At the LAK on r²SCAN geometries level, an O atom (bonded to 1 In and 2 Ga; 2.90 Å from the defect) at interstitial H (charge +1; as a hydroxyl; nearest metals Zn at 2.4 Å, In at 2.6 Å, In at 2.9 Å, In at 3.1 Å and Ga at 3.2 Å) in reduced-density amorphous InGaZnO4 (ρ = 5.24 g cm⁻³) (remark: such values missed their lab check; a learned potential made the glass) shows a NQCC C_Q for ¹⁷O of 2.83 MHz.
At the r2SCAN level, an O atom (bonded to 3 In and 1 Zn; 2.93 Å from the defect) at an O vacancy holding one H (charge +1; as H on metal; the missing O was bonded to 3 In and 1 Zn; nearest metals In at 2.1 Å, In at 2.3 Å, Zn at 2.4 Å, In at 2.7 Å and Zn at 3.1 Å) in amorphous indium gallium zinc oxide with an atomic ratio of In:Ga:Zn = 4:2:3 (remark: such values missed their lab check; a learned potential made the glass) shows a NQCC C_Q for ¹⁷O of 2.47 MHz and an EFG asymmetry parameter η of 0.73.
At the LAK on r²SCAN geometries level, an O atom (bonded to 3 In and 1 Zn at 2.02 to 2.40 Å) in amorphous indium gallium zinc oxide with an atomic ratio of In:Ga:Zn = 5:1:3 (defect-free, melt-quenched sample 1) (remark: such values missed their lab check; a learned potential made the glass) shows a NQCC C_Q for ¹⁷O of 3.09 MHz.